Simulation summary

Task: estimate the HISS result for V_O with added S near the a-SiO2/a-InGaZnO4 interface (model 2) (at a depth of 1.3 Å in amorphous InGaZnO4 from interface 2) (remark: one site in one model; shallow levels aren't counted; includes a wider rearrangement of the stack; its depth differs with its charge).
Answer: stable charge state q at EF = EV (amorphous InGaZnO4) 4 e and stable defect charge for the Fermi level at the bottom of the conduction band of amorphous InGaZnO4 0.00 e

Q: What does HISS give for O-vacancy defect near the interface of an amorphous Al2O3 film on amorphous InGaZnO4 (layer: amorphous InGaZnO4, distance from interface 1: 0.2 Å, bonded atoms: 1 Al + 1 Ga + 1 Zn) (remark: one site in one model; shallow levels aren't counted; a lower structure may be missing)?
A: The stable charge state q at EF = EV (amorphous InGaZnO4) is 2 e and the stable defect charge for the Fermi level at the bottom of the conduction band of amorphous InGaZnO4 is 0.00 e.

Task: estimate the TASK result for O-vacancy defect near the interface of an amorphous HfO2 film on amorphous InGaZnO4 (site in the amorphous InGaZnO4 film, 4.0 Å off interface 1, CN = 3 (Ga)) (remark: one site in one model; shallow levels aren't counted; includes a wider rearrangement of the stack; a lower structure may be missing).
Answer: stable charge state q at EF = EV (amorphous InGaZnO4) 2 e and stable defect charge for the Fermi level at the bottom of the conduction band of amorphous InGaZnO4 0.00 e